Simulation summary

DFT (PBEsol) run on Cd2MnS3 [Imm2] finished: bulk modulus B = 64 GPa